Simulation summary

r2SCAN run on Li2AlO(BO3) [P21/c] (remark: without LO-TO splitting) finished: highest Γ-point phonon frequency = 1432 cm-1
HSE06+SOC run on Ag2HgGeTe3Se [Cm], electrons as charge carriers finished: thermopower at 900 K for a doping level of 1e+18 cm⁻³ = -226 μV K⁻¹, thermopower at 900 K for a doping level of 1e+19 cm⁻³ = -270 μV K⁻¹, thermopower at 900 K for a doping level of 1e+20 cm⁻³ = -151 μV K⁻¹
r2SCAN run on thallous arsenate [P6_3] finished: E_f = -1.19 eV atom⁻¹
r2SCAN+U run on SnMoF6 [C2/m] finished: calculated E_g (direct) = 1.62 eV, calculated SOC-corrected band gap = 1.60 eV
r2SCAN run on full-Heusler Fe2NbAl finished: average self-force constant of Fe = 215 N/m, average self-force constant of Nb = 280 N/m, average self-force constant of Al = 184 N/m
r2SCAN run on Mg2AlSbO6 [R3] finished: E_f = -2.59 eV atom⁻¹
r2SCAN run on Sc6WO12 [R-3] finished: average vibrational frequency of the scandium atoms = 275 cm-1, average vibrational frequency of the tungsten atoms = 185 cm-1, average vibrational frequency of the oxygen atoms = 444 cm-1
r2SCAN+rVV10 run on tetragonal thallium monosulfide [I4/mcm] (remark: without LO-TO splitting) finished: highest Γ-point phonon frequency = 304 cm-1
r2SCAN run on titanium(IV) sulphate [R3] (remark: without LO-TO splitting) finished: highest Γ-point phonon frequency = 1384 cm-1
r2SCAN run on CaHfGe2O7 [C2] (remark: signs depend on the cell's orientation) finished: frequency-doubling coefficient d16 = -0.71 pm/V, frequency-doubling coefficient d23 = 0.69 pm/V, frequency-doubling coefficient d14 = -0.58 pm/V, frequency-doubling coefficient d22 = -0.17 pm/V
r2SCAN+U run on AuCrF6 [R-3], for T = 600 K finished: frequency ω at which the normalized cumulative κ_L of 100 nm grains reaches 50% = 55 cm-1, frequency ω at which the normalized cumulative κ_L of 100 nm grains reaches 90% = 121 cm-1
r2SCAN run on La4VOSe6 [P6_3mc] finished: La root mean square displacement (1D RMSD) at 298 K = 0.113 angstrom, V root mean square displacement (1D RMSD) at 298 K = 0.090 angstrom, O root mean square displacement (1D RMSD) at 298 K = 0.092 angstrom, Se root mean square displacement (1D RMSD) at 298 K = 0.103 angstrom
r2SCAN+U and HSE06 run on SnV3O8 [Cm] finished: k²_max (thickness-shear mode) = 9.5 %, maximum effective transverse piezoelectric stress constant of a clamped thin film = 1.91 C/m², maximum energy harvesting figure of merit = 10.3 GPa
HSE06+SOC run on ordered Ga0.75Al0.25N [P-43m], electrons as charge carriers finished: thermopower at 600 K for a doping level of 1e+18 cm⁻³ = -399 μV K⁻¹, thermopower at 600 K for a doping level of 1e+19 cm⁻³ = -210 μV K⁻¹, thermopower at 600 K for a doping level of 1e+20 cm⁻³ = -69 μV K⁻¹
r2SCAN+rVV10 run on ZrTe5 [Cmcm], at 300 K finished: κ-weighted median phonon group velocity for transport along the most conductive direction = 1.4 km s⁻¹, median τ of heat-carrying phonons along the κ_max direction = 8.9 ps
r2SCAN+SOC run on ordered Mg0.5Hg0.5Te [R3m], electrons as charge carriers (remark: The undoped crystal's own electrons and holes change the coefficient by 10 μV/K or more up to 10¹⁸ per cm³ at 900 K, and the second set's often at heavier doping and lower temperature too. Those values hang on the gap, and on giving electrons and holes the same relaxation time. r2SCAN usually makes a gap too narrow. HSE06 gives these bands a gap of 0.74 eV) finished: thermopower at 900 K for a doping level of 1e+18 cm⁻³ = -220 μV K⁻¹, thermopower at 900 K for a doping level of 1e+19 cm⁻³ = -148 μV K⁻¹
r2SCAN run on Y3Ag2Al7 [R-3m] finished: Drude plasma frequency = 3.6 eV, ⟨v_F²⟩^(1/2) = 0.53 ×10⁶ m/s, ħω_ln = 20 meV, Allen–Dynes root-mean-square phonon frequency ω_2 = 24 meV, product λ⟨ω²⟩ of electron-phonon coupling strength and mean-square phonon energy = 140 meV², phonon energy ħω where cumulative λ(ω) reaches λ/2 = 20 meV
r2SCAN run on CsNaGeF6 [Pbcm] finished: pressure dependence ∂ν_i/∂P of the highest-frequency vibration = 9.5 cm-1/GPa, Grueneisen coefficient of the highest-lying vibrational mode = 0.50, minimum of −∂ln ω_i/∂ln V over modes with ω_i ≥ 50 cm-1 = 0.06, bulk modulus (K) = 33 GPa
r2SCAN run on CuSeO4 [P-1] (remark: without LO-TO splitting) finished: highest Γ-point phonon frequency = 889 cm-1
r2SCAN run on Zr4CO [Pnc2] finished: total e–ph coupling constant = 0.64, relative contribution of the three lowest phonon branches to λ = 18 %, SC transition temperature (Tc) = 4.3 K, anisotropic superconducting transition temperature = 4.3 K, McMillan T_c = 4.9 K, Tc (Allen-Dynes) = 5.0 K
r2SCAN run on Nd3NiAlS7 [P6_3], for T = 300 K finished: frequency at 50% cumulative lattice thermal conductivity = 37 cm-1, frequency at 90% cumulative lattice thermal conductivity = 85 cm-1
r2SCAN+U run on Tl2VF4 [I4/mmm] (remark: has imaginary modes) finished: phonon ω_min (imaginary modes negative) = -23 cm-1, highest phonon frequency ω_max = 509 cm-1, frequency of the highest longitudinal optical (LO) mode at the Γ point = 504 cm-1
r2SCAN+U and HSE06 run on LuFe2O4 [Pm] finished: 44 component of the elastic stiffness tensor in Voigt notation = 100 GPa, 55 component of the elastic stiffness tensor in Voigt notation = 80.6 GPa, 66 component of the elastic stiffness tensor in Voigt notation = 66.9 GPa, 15 component of the elastic stiffness tensor in Voigt notation = -4.8 GPa, 25 component of the elastic stiffness tensor in Voigt notation = 1.7 GPa, 35 component of the elastic stiffness tensor in Voigt notation = -3.9 GPa
r2SCAN run on β-tin difluoride [P2_12_12_1] (remark: without LO-TO splitting) finished: highest Γ-point phonon frequency = 454 cm-1
r2SCAN+SOC run on Sb3O4F [P2_1/c], valence-band holes finished: thermopower at 300 K for a doping level of 1e+18 cm⁻³ = 563 μV K⁻¹, thermopower at 300 K for a doping level of 1e+19 cm⁻³ = 366 μV K⁻¹, thermopower at 300 K for a doping level of 1e+20 cm⁻³ = 181 μV K⁻¹, thermopower at 300 K for a doping level of 1e+21 cm⁻³ = 48 μV K⁻¹
HSE06 run on AlB2-type yttrium diboride [P6/mmm], Y 3d5/2 core-level photoemission finished: binding energy below the Fermi energy = 153.46 eV
r2SCAN run on CuInAl4S8 [R3m], for T = 300 K finished: cubic-to-harmonic force ratio in percent at classical thermal displacements = 17, percentage contribution of four-phonon processes to the scattering of heat-carrying phonons = 6, wave-like tunneling share of κ_L in percent = 7
r2SCAN+SOC run on LaPdAs [P6_3/mmc] (remark: The undoped crystal's own electrons and holes change the coefficient by 10 μV/K or more up to 10²⁰ per cm³ at 300 K, up to 10²⁰ at 600 K and up to 10²⁰ at 900 K, and the second set's often at heavier doping and lower temperature too. Those values, of which some even have their sign reversed, hang on the overlap, and on giving electrons and holes the same relaxation time. r2SCAN can close a real gap. HSE06 gives these bands no gap) finished: intrinsic Seebeck coefficient at 300 K with DOS scattering = 87 μV K⁻¹, intrinsic Seebeck coefficient at 600 K with DOS scattering = 85 μV K⁻¹, intrinsic Seebeck coefficient at 900 K with DOS scattering = 68 μV K⁻¹
r2SCAN+U run on ZnNiAl4O8 [R3m] finished: average vibrational frequency of the zinc atoms = 205 cm-1, average vibrational frequency of the nickel atoms = 224 cm-1, average vibrational frequency of the aluminum atoms = 429 cm-1, average vibrational frequency of the oxygen atoms = 518 cm-1
r2SCAN+U run on Ruddlesden-Popper Sr3Fe2O6 finished: phonon contribution to the Helmholtz free energy (T = 50 K) = 54 meV per atom, phonon contribution to the Helmholtz free energy (T = 100 K) = 52 meV per atom, phonon contribution to the Helmholtz free energy (T = 200 K) = 40 meV per atom, phonon contribution to the Helmholtz free energy (T = 298 K) = 21 meV per atom, phonon contribution to the Helmholtz free energy (T = 600 K) = -79 meV per atom, phonon contribution to the Helmholtz free energy (T = 1000 K) = -268 meV per atom
r2SCAN run on AuCrSe4 [P2/m], at 300 K finished: lattice thermal conductivity along the a axis within a single 100 nm grain = 2.7 W/(m·K), lattice thermal conductivity along the b axis within a single 100 nm grain = 14 W/(m·K), lattice contribution to the thermal conductivity along c within one grain of size 100 nm = 3.9 W/(m·K)
r2SCAN run on GaV3O9 [C2/c] finished: distance between the nearest vanadium and oxygen atoms = 1.66 angstrom, distance between the nearest gallium and oxygen atoms = 1.94 angstrom